| Crystal | System | Functional | Remark | Result |
|---|---|---|---|---|
| a-Ga2O3 | Ga atom (bonded to 5 O at 1.88 to 2.00 Å), defect-free quenched configuration #4 | r2SCAN with semicore states | such values missed their lab check; a learned potential made the glass | C_Q(⁷¹Ga) 18.8 MHz |
| reduced-density amorphous InGaZnO4 (ρ = 4.75 g cm⁻³) | Ga atom (bonded to 5 O at 1.84 to 2.07 Å), defect-free quenched configuration #5 | r²SCAN | such values missed their lab check; a learned potential made the glass | C_Q(⁷¹Ga) -9.8 MHz; asymmetry parameter of the nuclear quadrupole interaction 0.22 |
| amorphous phase of In-Ga-Zn-O with 1:3:2 cation stoichiometry | Ga atom (bonded to 5 O; 3.95 Å from the defect) at interstitial H (charge -1; as H on metal; nearest metals In at 1.8 Å, Ga at 2.7 Å, Ga at 2.7 Å, Zn at 2.8 Å and Zn at 2.9 Å) | HSE06 on r2SCAN geometries | such values missed their lab check; a learned potential made the glass; usually not the lowest form at this charge | C_Q(⁷¹Ga) 23.6 MHz |
| amorphous phase of In-Ga-Zn-O with 5:1:6 cation stoichiometry | Ga atom (bonded to 4 O; 3.98 Å from the defect) at interstitial H (charge -1; as a hydroxyl; nearest metals Zn at 2.4 Å, In at 2.6 Å, In at 2.8 Å, In at 2.9 Å and In at 3.1 Å) | HSE06 on r2SCAN geometries | such values missed their lab check; a learned potential made the glass; metals trap two of the electrons, and in HSE06 such forms are almost never as stable as charge +1; includes a lasting rearrangement of the glass | C_Q(⁷¹Ga) -14.5 MHz |
| amorphous In-Ga mixed oxide with a molar In-to-Ga ratio of 1:5 | Ga atom (bonded to 4 O at 1.83 to 1.93 Å), defect-free quenched configuration #2 | HSE06 on r2SCAN geometries | such values missed their lab check; a learned potential made the glass | C_Q(⁷¹Ga) 14.1 MHz |
| amorphous phase of In-Ga-Zn-O with 1:3:6 cation stoichiometry | Ga atom (bonded to 4 O; 2.73 Å from the defect) (the higher in coupling of 2 such) at an O vacancy holding two H (charge +2; as one H on metal and a hydroxyl; the missing O was bonded to 1 Ga and 3 Zn; nearest metals Ga at 1.7 Å, Zn at 2.0 Å, Zn at 2.1 Å, Zn at 2.4 Å and Ga at 3.3 Å) | r²SCAN | such values missed their lab check; a learned potential made the glass; includes a lasting rearrangement of the glass | C_Q(⁷¹Ga) 13.1 MHz; asymmetry parameter of the nuclear quadrupole interaction 0.86 |